First-principles data

We ran a mean-field microkinetic model on optB88-vdW//rev-vdW-DF2 (worse than guessing on published processes) on thermal ALD of Rh on Rh(111) from RhH(CO)4, then O2, then NH3 (doses: 10 Pa for 2 s then 100 Pa for 10 s then 100 Pa for 10 s, with 5 s purges) (remark: this model missed its lab check; the model has no sink for the precursor's carbon, so any that stays limits growth; unlimited, CVD-like growth from an endless supply of gas) and found that its net growth per cycle (GPC) of Rh at 100 °C is 27 atoms/nm², its net growth per cycle (GPC) of Rh at 200 °C is 16000 atoms/nm², its net growth per cycle (GPC) of Rh at 300 °C is 150000 atoms/nm² and its net growth per cycle (GPC) of Rh at 400 °C is 140000 atoms/nm².